Computed values

Task: estimate the HSE06 result for CuMgCa [P4/nmm].
Answer: elastic stiffness constant C$_{33}$ 55.39 GPa, elastic stiffness constant C$_{44}$ 25.45 GPa and Poisson's ratio (Hill) 0.258

Q: What does PBEsol give for the (10-10) surface of Zr3Ti3SiAs2 [P-62m] (17.9 Å film)?
A: The surface energy per unit area is 2.09 J/m².

Q: What does r2SCAN+SOC give for RuCaB (101) [P4/nmm] (10.6 Å thin film)?
A: The average DOS within approximately ±0.2 eV of the Fermi level is 0.474 states/eV per atom.

Q: What does HSE06 give for Ge substituting for As (4-fold site) in CdAs4 [P21/c] (1 in 24) (remark: doubtful: it includes the strain energy of another functional's geometry)?
A: The substitution energy is 0.72 eV.

Task: estimate the BEEF-vdW result for Ru$_{2}$Cr (001) [C2/m] (18.1 Å thin film).
Answer: net spin moment 0.18 μB per atom

Task: estimate the PET-MAD-S 1.6 (machine-learned potential) result for Ba on the Ca site ($\mathrm{Ba_{Ca}}$) in CaB$_{2}$H$_{8}$ [P4$_{2}$/m] (1/4 substitution).
Answer: substitution energy -0.40 eV

Q: What does r2SCAN give for a sheet of Sn3S4Se2?
A: The valence band maximum below the vacuum level is 6.51 eV.

Task: estimate the r2SCAN result for GaBa (100) [I4/mmm] (3.7 Å thin film).
Answer: average nearest-neighbor distance ⟨d$_{NN}$⟩ 2.933 Å, distance between the top and bottom atomic planes of the slab 2.550 Å and shortest interatomic contact 2.456 Å

Task: estimate the HSE06 result for the (100) surface of TiMo8 [I4/mmm] (9.4 Å film).
Answer: average DOS within approximately ±0.2 eV of the Fermi level 0.522 states/eV per atom

Q: What does GAM give for Ni on the Fe site ($\mathrm{Ni_{Fe}}$) in Al$_{2}$MnFe [P4/mmm] (1/8 substitution) (remark: doubtful: the result may owe much to the strain of another method's geometry)?
A: The net μ$_{spin}$ per cell is 38.71 Bohr magnetons and the highest spin moment of any atom is 3.369 Bohr magnetons.

Q: What does PBEsol give for AlGa$_{2}$P$_{3}$ (100) [C2] (17.3 Å thin film)?
A: The calculated E$_{gap}$ is 1.02 eV.

Q: What does r2SCAN+rVV10 give for SnCdPb$_{2}$Te$_{4}$ [P2/m]?
A: The formation energy is -0.41 eV per atom.